Computed values

Cd3HgTe4 (Amm2) by r2SCAN → formation energy -0.43 eV per atom
Y2ScIn2 (No. 127) by MACE-MPA-0 (machine-learned potential) → formation energy -0.40 eV per atom
La4FeOsRh2Si8 (No. 8) by MACE-MPA-0 (machine-learned potential) → formation energy -0.84 eV per atom
Fe3N2 (No. 62) by PET-OMat-S (machine-learned potential) → formation energy 0.06 eV per atom
SrB2C2 (I4/mcm) by PBEsol → formation energy -0.30 eV per atom
Ta4NbW5 (No. 123) by HSE06 (remark: doubtful: it includes the strain energy of another functional's geometry) → formation energy -0.08 eV per atom
ScZrRuGa (No. 99) by PBEsol → formation energy -0.63 eV per atom
Hf2SnGeO8 (No. 119) by mBEEF (remark: doubtful: it includes the strain energy of another functional's geometry) → formation energy -2.68 eV per atom
Mg5Cu4Zn (P4/mmm) by WC (remark: doubtful: it includes the strain energy of another functional's geometry) → formation energy -0.06 eV per atom
Ca3Mg4Sc (No. 123) by MS-B86bl (remark: doubtful: it includes the strain energy of another functional's geometry) → formation energy -0.03 eV per atom
Hf6In2N (P-3m1) by PBEsol → formation energy -0.56 eV per atom
CoNi3B4 (No. 6) by optPBE-vdW → formation energy -0.23 eV per atom
Zn2In3 (No. 127) by PBEsol → formation energy 0.08 eV per atom
ThZrTiO6 (No. 8) by HSE06 → formation energy -3.58 eV per atom
Cs4Au2Cu2TeSe2S (No. 1) by r2SCAN → formation energy -0.86 eV per atom
Ru4Co9Cu (No. 156) by PET-OMat-S (machine-learned potential) → formation energy 0.13 eV per atom
Sc6CuSe2 (No. 189) by r2SCAN → formation energy -0.83 eV per atom
RbAu3Se2 (No. 164) by PET-OMat-S+D3(BJ) (machine-learned potential) (remark: doubtful: it relaxed to a cell whose proportions differ from the given one's by over 8%) → formation energy -0.36 eV per atom
Mg2Cd2Te3Se (No. 5) by MACE-MPA-0 (machine-learned potential) → formation energy -0.75 eV per atom
Ti3Ta2NbGe4 (No. 38) by r2SCAN+rVV10 (remark: doubtful: it includes the strain energy of another functional's geometry) → formation energy -0.63 eV per atom
Al2PAs (No. 166) by HSE06 (remark: doubtful: it includes the strain energy of another functional's geometry) → formation energy -0.33 eV per atom
PdAuNiSn2 (No. 156) by HSE06 (remark: doubtful: it includes the strain energy of another functional's geometry) → formation energy -0.35 eV per atom
PdAuAg4 (No. 12) by LDA (remark: doubtful: it includes the strain energy of another functional's geometry) → formation energy -0.03 eV per atom
ScBi3S6 (No. 11) by BLYP (remark: doubtful: it includes the strain energy of another functional's geometry) → formation energy -0.59 eV per atom
Al8C2S3O5 (No. 1) by AM05 (remark: doubtful: it includes the strain energy of another functional's geometry) → formation energy -1.57 eV per atom
SrNiPb3 (No. 107) by OFR2 (remark: doubtful: it includes the strain energy of another functional's geometry) → formation energy -0.28 eV per atom
SrSiO3 (No. 33) by LDA (remark: doubtful: it includes the strain energy of another functional's geometry) → formation energy -3.30 eV per atom; vs expt.: SrSiO3 (C2/c): formation enthalpy = -3.3832 eV/atom (298 K)
UCuGe (No. 187) by r2SCAN → formation energy -0.30 eV per atom
Mn6SiGeC2 (No. 121) by r2SCAN (remark: doubtful) → formation energy -0.14 eV per atom
BaCa2Sn (No. 63) by HSE06 (remark: doubtful: it includes the strain energy of another functional's geometry) → formation energy -0.52 eV per atom
La3Au3Al4Ga2 (Cm) by r2SCAN → formation energy -0.69 eV per atom
WTa2Ru5 (No. 42) by SG4 → formation energy -0.11 eV per atom